First-principles data

| compound | system | theory | remark | ZPE correction to the reaction energy, separated reactants → separated products [eV] |
|---|---|---|---|---|
| hydroxylated α-Al2O3(0001), with 15.3 bridging OH per nm² | reaction O-H* + Ga2Cl6 → O-Ga2Cl5* + HCl (first ligand exchange), 1.37 nm² cell | r2SCAN+rVV10 | other bonds change too | -0.15 |